Simulation summary

Within PBEsol, CuHf2Si4 [Cmcm, No. 63] (r2SCAN-optimized geometry with lattice parameters c < a < b) is found to have a mean Fermi velocity of 5.55 ×10⁵ m/s.